Simulation summary

With rev-vdW-DF2, we obtain for the reaction RhF5* → RhF4* + F* on Al/Rh-terminated RhAl(110) (remark: this method missed its lab check) an activation barrier from the adsorbed reactant of 0.02 eV. Calculations on the reaction RuF* → Ru* + F* on Ru(0001) precovered with 9.8 NH per nm² (lateral cell area: 1.02 nm²) with RPBE//rev-vdW-DF2 (remark: the barrier may be too high, as the path starts above the reactants' lowest state) yield an activation barrier from the adsorbed reactant of 1.77 eV and an energy of the transition state less that on the clean surface, both relative to the gas of 1.61 eV. With RPBE//rev-vdW-DF2, we obtain for ligand dissociation MoO2(acac)* → acac* + MoO2* on the (321) facet of Mo (acac: acetylacetonate) (remark: a lower path, on which other bonds change too, may exist; a much lower path may exist) an activation barrier from the adsorbed reactant of 1.11 eV. Calculations on the reaction star-C4* → CCC* + C* on Al-terminated Al3Ti(110) (star-C4: three bare carbon atoms around a fourth) with rev-vdW-DF2 (remark: this method missed its lab check) yield an activation barrier from the adsorbed reactant of 0.98 eV. With r2SCAN+rVV10//rev-vdW-DF2, we obtain for the reaction CH2CH* → CH2* + CH* on Si-terminated tetragonal MoSi2(112) (remark: the same calculation in rev-vdW-DF2 missed its lab check; the surface itself rearranges) an activation barrier from the adsorbed reactant of 0.62 eV. Calculations on cleavage of fluorine from surface-bound SiHF, with SiH and F both staying adsorbed, on NbSi2(10-12) terminated by silicon with r2SCAN+rVV10//rev-vdW-DF2 (remark: the same calculation in rev-vdW-DF2 missed its lab check; the surface itself rearranges) yield an activation barrier from the adsorbed reactant of 0.76 eV. Calculations on cleavage of oxygen from surface-bound HCHO, with CH2 and O both staying adsorbed, on CoSi2(111) terminated by silicon with RPBE//rev-vdW-DF2 yield an activation barrier from the adsorbed reactant of 0.54 eV and an energy of the transition state relative to the gas-phase reactant of 0.01 eV. Calculations on dissociation of adsorbed Rh(CH2CHCH2)3 into adsorbed Rh(CH2CHCH2)2(CH2CCH2) and an adsorbed H atom on Si-terminated MnP-type RhSi(011) (axes b < a < c) with r2SCAN+rVV10//rev-vdW-DF2 (remark: the same calculation in rev-vdW-DF2 missed its lab check) yield an activation barrier from the adsorbed reactant of 0.86 eV and an energy of the transition state relative to the gas-phase reactant of -0.66 eV. Calculations on CCHCHCCHC(C)O* dissociation into CCHCHCCHCO* and C* on Rh(211) with optB88-vdW//rev-vdW-DF2 (remark: the same calculation in rev-vdW-DF2 missed its lab check) yield an activation barrier from the adsorbed reactant of 0.75 eV. Calculations on cleavage of hydrogen from surface-bound SiHOH, with SiOH and H both staying adsorbed, on Mo3Si(110) terminated by silicon with r2SCAN+rVV10//rev-vdW-DF2 (remark: the same calculation in rev-vdW-DF2 missed its lab check; the top lies below the separated reactants or products) yield an activation barrier from the adsorbed reactant of 0.21 eV. With RPBE//rev-vdW-DF2, we obtain for the elementary step SiHI* → SiH* + I* on the Ru/Si-terminated (110) surface of RuSi in the CsCl structure type (remark: the saddle is mainly another motion than the bond's breaking) an activation barrier from the adsorbed reactant of 0.12 eV. Calculations on the reaction cyclo[C(CH2CH3)(Si)CHCHCHCH]* → (EtCp)* + Si* on Ni/Si-terminated NiSi(111) with rev-vdW-DF2 (remark: this method missed its lab check) yield an activation barrier from the adsorbed reactant of 0.33 eV. Calculations on the elementary step SiI3OC(CH3)(CHC(CH3)(O))* → acac* + SiI3* over the Co/Si-terminated CoSi(100) slab (acac: acetylacetonate) with RPBE//rev-vdW-DF2 (remark: a lower, chelated state may have been missed; only an estimate, as no saddle converged; further bonds break past the saddle) yield an activation barrier from the adsorbed reactant of 0.49 eV. Calculations on CCCC* dissociation into CCC* and C* on Ir(211) with optB88-vdW//rev-vdW-DF2 (remark: the same calculation in rev-vdW-DF2 missed its lab check) yield an activation barrier from the adsorbed reactant of 1.13 eV. Calculations on the surface dissociation step CH3O* + * → CH3* + O* on N/Ti-terminated TiN(100) with optB88-vdW//rev-vdW-DF2 (remark: the same calculation in rev-vdW-DF2 missed its lab check; a structure isn't fully relaxed) yield an activation barrier from the adsorbed reactant of 1.98 eV. With r2SCAN+rVV10//rev-vdW-DF2, we obtain for the dissociation of adsorbed SiF into adsorbed F and Si on the Si-terminated IrSi(011) surface (lattice parameters b < a < c) (remark: the same calculation in rev-vdW-DF2 missed its lab check) an activation barrier from the adsorbed reactant of 0.75 eV. Calculations on the surface dissociation step CH3CH2CH2CH2* + * → CH3CH2CH2CH* + H* on Al/Sc-terminated Al3Sc(111) with optB88-vdW//rev-vdW-DF2 (remark: the same calculation in rev-vdW-DF2 missed its lab check) yield an activation barrier from the adsorbed reactant of 0.94 eV. Calculations on the reaction CHNH* → HCN* + H* on Si-terminated PtSi(011) (axes b < a < c) with RPBE//rev-vdW-DF2 yield an activation barrier from the adsorbed reactant of 1.19 eV. Calculations on the reaction Ti(N(CH3)2)Cl* → Ti(N(CH3)2)* + Cl* on Si-terminated C49-TiSi2(021) (axes a < c < b) with RPBE//rev-vdW-DF2 yield an activation barrier from the adsorbed reactant of 0.37 eV. With optB88-vdW//rev-vdW-DF2, we obtain for the reaction CH3C* → CH3* + C* on Al/Ni-terminated NiAl(110) (remark: the same calculation in rev-vdW-DF2 missed its lab check) an activation barrier from the adsorbed reactant of 1.45 eV. With optB88-vdW//rev-vdW-DF2, we obtain for Mo(NH3)F5* → MoF5* + NH3* on the Mo/N-terminated β-Mo2N(001) surface (remark: the same calculation in rev-vdW-DF2 missed its lab check) an activation barrier from the adsorbed reactant of 0.02 eV. Calculations on the reaction SiCl3F(a) → SiCl2F(a) + Cl(a) on δ-Ni2Si(100), Ni termination, b < a < c axis convention with optB88-vdW//rev-vdW-DF2 (remark: the same calculation in rev-vdW-DF2 missed its lab check) yield an activation barrier from the adsorbed reactant of 0.39 eV and an energy of the transition state relative to the gas-phase reactant of -0.54 eV. Calculations on CH3C(O)O(ads) → CH2C(O)O(ads) + H(ads) on the Co(0001) surface with optB88-vdW//rev-vdW-DF2 (remark: the same calculation in rev-vdW-DF2 missed its lab check) yield an activation barrier from the adsorbed reactant of 1.34 eV. Calculations on the reaction Al(EtCp)(CH3)2* → Al(EtCp)(CH3)* + CH3* on Al/Ir-terminated IrAl(110) with rev-vdW-DF2 (remark: this method missed its lab check) yield an activation barrier from the adsorbed reactant of 0.31 eV and an energy of the transition state relative to the gas-phase reactant of -2.85 eV.